Calculated properties

Task: estimate the ωB97M-V//ωB97X-D3(BJ) result for the prereaction complex for MoO2Br2(g) + HOSiH2OSiH2OH(g) → MoO2(OSiH2OSiH2OH)Br(g) + HBr(g) (singlet; second reactant: a molecular model of a pair of neighbouring silanols; surface modeled: silica) (remark: not checked against measurements).
Answer: enthalpy minus the summed enthalpies of the isolated reactants, all at 298 K -73.1 kJ mol⁻¹

Q: What does r2SCAN+rVV10 give for the reaction Si-O + H2O → Si-OH + H-O of one molecule with one Si-O bond in SiO2 (amorphous, densified) (minimum encountered when sampling such bonds) (remark: barely checked against measurements; the glass is a bond-switching model; probably about 0.2 eV too low, to judge by coupled cluster on molecules)?
A: The ETS (vs. free gas + empty glass) is 0.01 eV.

Q: What does HSE06 on r2SCAN geometries give for Sb replacing In at the I1 fault, (0001) plane, in InN (space group P6_3mc) (q = 0) (remark: not checked against measurements; the reference site may not be converged; the charge may not stay on the guest)?
A: The E_seg at the site nearest the fault plane, negative for binding is -0.069 eV.

Task: estimate the transition-state theory on r2SCAN+rVV10 result for one CO molecule in amorphous SiBCN with 8% H (modelled as Si28B24N54C8H10) (at one cell's bottleneck, in a ring of 4 Si, 4 B, 2 C and 6 N atoms, centred 1.84 Å from the nearest atom of the undisturbed glass, closest contact O to H 1.88 Å) (remark: not checked against measurements; the glass is a bond-switching model; for the intact gas, which may also react with the glass; uncertain by an order of magnitude or more; a real film may be far more permeable).
Answer: log₁₀[P/(mol m⁻¹ s⁻¹ Pa⁻¹)] (that cell, dilute gas, 200 °C) -25.7 and log₁₀[P/(mol m⁻¹ s⁻¹ Pa⁻¹)] (that cell, dilute gas, 400 °C) -22.7

Q: What does B2GP-PLYP-D3(BJ)//ωB97X-D3(BJ) give for the gas-phase dissociative electron attachment e⁻ + ZrCl2I → ZrClI + Cl⁻ (remark: not checked against measurements)?
A: The thermochemical onset at 0 K is 1.75 eV.

Task: estimate the DFT (r2SCAN) result for 3C-SiC (space group F-43m) with 0.926% of the C atoms replaced by Ga (4.5×10²⁰ cm⁻³) (neutral dopants on a regular lattice, r2SCAN cell of the dopant-free crystal, SOC off) (remark: not checked against measurements).
Answer: calculated mean in-gap impurity-band position ⟨EIB⟩ − E_VBM (minority spin) 1.06 eV, calculated minimum energy E_min of the impurity-derived minority-spin gap states (vs. VBM) 1.00 eV, calculated top of the minority-spin in-gap impurity band relative to the VBM 1.12 eV, percentage occupancy of the spin-down (minority) impurity band in the gap 67 %, Ga site-projected character of the minority-spin impurity band (IB) within the bandgap 30 % and weight of the minority-spin in-gap impurity band on the neighbors of Ga 25 %

Q: What does HSE06 on r2SCAN geometries give for an In atom (neighbours O at 2.12, 2.13, 2.14 and 2.16 Å; nearest metal Zn at 2.77 Å; 2.59 Å from the defect) at an O vacancy holding one H (charge 0; as H on metal; the missing O was bonded to 1 In, 1 Ga and 2 Zn; nearest metals Ga at 1.6 Å, Zn at 1.9 Å, In at 2.6 Å, Zn at 2.6 Å and Zn at 3.6 Å) in amorphous In-Ga-Zn-O (In:Ga:Zn = 1:3:2) (remark: a learned potential made the glass; it may ionize in a larger cell; this form is never the stable one in HSE06)?
A: The s-projected atomic spin population (PAW sphere) is 0.076 electrons, the α minus β p-electron population in the atom's PAW sphere is 0.050 electrons and the d component of the site-projected spin magnetisation (PAW sphere) is 0.015 electrons.

Q: What does DFT (PBEsol) give for Lu2NiSn6 (space group Cmmm) (r2SCAN-relaxed structure, a < c < b)?
A: The G/A (ballistic) across (111) is 0.469 ×10¹⁵ S/m².

Q: What does PBE0-D3(BJ) give for the gas-phase reaction SiH3(OtBu) → SiH3(OH) + Me2C=CH2 (remark: not checked against measurements)?
A: The reaction enthalpy at 298 K is 65.1 kJ mol⁻¹ and the reaction entropy at 298 K and 1 bar is 171 J/(mol K).

Q: What does hybrid DFT (HSE06) give for near-interfacial V_In defect with one H atom added, a-HfO2 on a-In2O3 (3.0 angstroms inside the In2O3 (amorphous) from interface 1) (remark: one site in one model; a metastable level; the glass itself may hold the carrier; includes a wider rearrangement of the stack; its depth differs with its charge; this method missed its lab check)?
A: The E(+2/+1) − EV, with EV of amorphous In2O3 is 1.54 eV.

Q: What does DFT (r2SCAN) give for Cl interstitial in amorphous In-Ga-Zn-O (In:Ga:Zn = 1:1:4) (charge -1, as a chloride ion, with Cl bonded to Zn at 2.31 Å, Zn at 2.71 Å) (remark: a learned potential made the glass)?
A: The ω_max of the defect (harmonic, host fixed) is 250 cm⁻¹ and the Bader charge on that Cl atom is -0.69 e.

Q: What does transition-state theory on HSE06-D3(BJ)//r2SCAN+rVV10 give for the reaction N-H* + SiMe2(NMe2)2 → N-SiMe2(NMe2)* + HNMe2 (SiMe2(NMe2)2 = bis(dimethylamino)dimethylsilane) on a-Si3N4 with 4.3 NH2/nm² and 4.3 NH/nm² (1.16 nm² slab cell, gas phase at 10 Pa) (remark: r2SCAN+rVV10 missed its lab check on sticking probabilities; its edge-sharing tetrahedra may be unusually reactive; one patch of a glass that a learned potential made; the slab has a lower form)?
A: The lg(r_net / s⁻¹) per site, competing pathways excluded, T = 150 °C is -11.1, the lg(r_net / s⁻¹) per site, competing pathways excluded, T = 250 °C is -9.6, the lg(r_net / s⁻¹) per site, competing pathways excluded, T = 350 °C is -8.5 and the lg(r_net / s⁻¹) per site, competing pathways excluded, T = 450 °C is -7.7.

Task: estimate the HSE06 on r2SCAN+rVV10 geometries result for an unsupported (101) nanosheet comprising 2 cationic layers of t-HfO2 (P42/nmc) (indices defined for lattice constants 3.6, 3.6, 5.2 Å, nothing adsorbed) (remark: not checked against measurements).
Answer: surface energy per unit area (mean of both faces) 1.14 J/m², relative energy with the bulk monoclinic (P21/c) phase set to zero 948.2 meV per cation, total energy of the corresponding bulk phase relative to the bulk m-phase (P21/c) 154.7 meV per cation and absolute vacuum-level difference between the two surfaces 0.00 eV

Q: What does a collision-limit estimate on r2SCAN-D4//PBE0-D3(BJ) give for the gas-phase reaction [ZnHMe]2 → 2 ZnHMe (remark: not checked against measurements)?
A: The log₁₀ of the upper-bound high-pressure-limit rate coefficient in s⁻¹ at 200 °C is 11.6 and the log₁₀ of the upper-bound high-pressure-limit rate coefficient in s⁻¹ at 300 °C is 12.5.

Q: What does ωB97M-V/SMD//B3LYP-D4 give for the aqueous cleavage of the Si-N bond of Si(NH2)3-NHSi(CH3)3 (a cluster model of SiCN) by F⁻ (3 further explicit waters, etchant at 1 mol/L, associative path) (remark: this method missed its lab check)?
A: The relative electronic energy of the pre-reactive complex (separated reactants set to zero) is -44.8 kJ mol⁻¹, the electronic energy of the first transition state (Si-F bond formation) relative to the separated reactants is -5.5 kJ mol⁻¹, the electronic energy of adduct IM1 with respect to the separated reactants is -27.2 kJ mol⁻¹, the electronic energy of TS2 (H transfer) relative to the separated reactants is 1.5 kJ mol⁻¹, the relative electronic energy of the second intermediate (adduct, separated reactants set to zero) is -10.5 kJ mol⁻¹ and the ΔEel of the Si–N bond-breaking transition state TS3 vs. separated reactants is 6.2 kJ mol⁻¹.

Q: What does r2SCAN + Boltzmann transport with electron-phonon scattering give for CrB-type ScSi (space group Cmcm) (axes c < a < b) (remark: this method missed its lab check)?
A: The electron-phonon resistivity at 295 K along [100] is 46.8 μΩ cm, the electron-phonon resistivity at 295 K along [010] is 29.6 μΩ cm, the electron-phonon resistivity at 295 K along [001] is 8.73 μΩ cm, the phonon-limited resistivity 3/Tr(σ) at 295 K is 17.7 μΩ cm and the phonon-limited electron mean free path at 295 K, calculated as ρλ divided by the phonon-limited resistivity is 8.97 nm.

Q: What does r2SCAN+rVV10 give for the ligand transfer O* + SO2Cl2 → O-SO2Cl* + Cl*, which hands Cl to a top Ti atom (originally bonded to 5 O) on (110)-oriented rutile TiO2 with a bare surface (1.15 nm^2 surface supercell) (remark: not checked against measurements; sensitive to the slab's thickness)?
A: The energy of adsorption before the reaction step (negative if bound) is -1.00 eV and the energy of reaction, separated reactants to product is -2.36 eV.

Task: estimate the scalar-relativistic r2SCAN result for an isolated neutral Mn–Sb atom pair (lowest electronic state found, interaction energy divided by the bare nuclear Coulomb repulsion) (remark: not checked against measurements).
Answer: Coulomb screening factor for atoms 2.2 Å apart -0.000116 and Coulomb screening factor for atoms 2.4 Å apart -0.000184

Q: What does DFT (PBEsol) give for HfO2:Sn (Pca2₁, Sn on 6.25% of cation sites) ((001) film, +2% biaxial strain, Hf30Sn2O64 SQS cell, single domain, axis 1 = long axis, axis 3 ∥ P (fluorite reference)) (remark: not checked against measurements)?
A: The elastic stiffness C11 is 211 GPa, the elastic stiffness C22 is 357 GPa, the elastic stiffness C33 is 344 GPa, the elastic stiffness C23 is 103 GPa, the elastic stiffness C13 is 52 GPa and the elastic stiffness C12 is 61 GPa.

Task: estimate the rev-vdW-DF2 result for *CH3CHCH3 → *CH3CCH3 + *H on C54-TiSi2(111) (Si-terminated) (remark: this method missed its lab check).
Answer: activation energy from the adsorbed reactant 0.92 eV

Q: What does transition-state theory on r2SCAN+rVV10 give for RuO4 adsorbed on a full inhibitor layer of isopropanol (bound by iPrOH → C3H7O* + ½ H2; 5.0 per nm²) on clean TiN(100) surface (simulation cell cross-section 1.78 nm²) (remark: not checked against measurements; with estimated vibrations)?
A: The Arrhenius parameter Ea of molecular desorption at 250 °C is 5.01 eV, the log10 of the prefactor of molecular desorption in s⁻¹ at 250 °C is 17.8, the log10(k_des/s⁻¹) for molecular desorption at 150 °C is -42.0, the log10(k_des/s⁻¹) for molecular desorption at 250 °C is -30.5 and the log10(k_des/s⁻¹) for molecular desorption at 350 °C is -22.8.

Q: What does HSE06-D3(BJ)//r2SCAN+rVV10 give for the reaction SnH4(g) + H* → SnH3* + H2(g) (exchange with a surface group; the molecule's Sn atom gives one of its own H atoms to the leaving group, and takes the surface's) at a surface Si atom on H-covered Si(001)-2×1 (2.36 nm² cell) (remark: not checked against measurements)?
A: The energy of adsorption before reaction, with negative values for bound states is -0.37 eV, the energy of the separated products relative to the separated reactants is -0.62 eV, the ΔE_rxn from the separated reactants to the adsorbed products, prior to desorption is -0.67 eV and the energy of desorption of the gaseous product is 0.05 eV.

Q: What does r2SCAN+rVV10 give for a freestanding MgO thin film with (110) surfaces and 10 cation layers derived from the Fm-3m rocksalt structure (2×2 in-plane cell, uptake of 3 H2O per face per 50 Å²) (remark: not checked against measurements; sensitive to the arrangement of H)?
A: The average M–O_4c bond length at the higher-vacuum-level surface is 1.95 Å, the average Bader charge of 4-fold cation-coordinated oxygen at the higher-vacuum-level surface is -1.62 e, the average cation–OH bond length for OH coordinated to 2 cations on the higher-vacuum-level face is 1.99 Å, the average Bader charge q(OH) at sites with 2 nearest-neighbour cations on the face of higher vacuum level is -0.83 e, the average cation–OH bond length for OH coordinated to 3 cations on the higher-vacuum-level face is 2.04 Å and the average Bader charge q(OH) at sites with 3 nearest-neighbour cations on the face of higher vacuum level is -0.86 e.

Q: What does ωB97M-V//ωB97X-D3(BJ) give for the gas-phase dissociative electron attachment e⁻ + HfEtCl → HfCl + C2H5⁻ (remark: not checked against measurements; the spin-orbit correction may lower a closed shell slightly too much)?
A: The thermochemical onset at 0 K is 3.15 eV.